First-principles data

TiNb3C2N2(1 0 0) surface (space group I4/mmm), 4.4 Å film by HSE (remark: doubtful: it includes the strain energy of another functional's geometry) -> γ_surf 1.5 J m⁻²
tin ditelluride (SnTe2) (space group P-3m1) by GGA-PBEsol -> cell volume per atom 30 A^3/atom
CuTi2Bi3 (space group P-4m2), Cu_Bi^0 defect (8-fold site), 24-atom cell by rMS-RPBEl -> average DOS within approximately ±0.4 eV of the Fermi level 0.803 states/eV per atom
Fr2NaAsBr6 (space group Fm-3m), P_As defect, 1 in 4 by r²SCAN -> substitution energy E_sub 0.9 eV
Ti4AgC3 (space group P6_3/mmc), B_C defect (site 2 of 2), 16.7% B by r²SCAN -> a-axis length 3.083 Å, lattice parameter c 24.05 Å, average distance from the impurity site to the 6 nearest atoms 2.210 Å, relative change in volume per atom 1.436 %
Sc2NiGa, film, in (110) orientation,, about 9 Å thick (on the ordered crystal's own axes) by r²SCAN -> average DOS within approximately ±0.2 eV of the Fermi level 0.762 states/eV per atom
Cd4ZnSTe4(1 0 0) surface (space group Imm2), 8.9 Å film by PBEsol+D3(BJ) (remark: doubtful: the cells may differ in a second way, such as a distortion that only some of them made, so their differences needn't come from the stated change) -> E_vac − E_CBM 4.0 eV
Ti3NbC2N2 (space group Pm), Sb_Nb defect (next to 4 C and 2 N), 1 in 4 by HSE -> average DOS within approximately ±0.4 eV of the Fermi level 0.282 states/eV per atom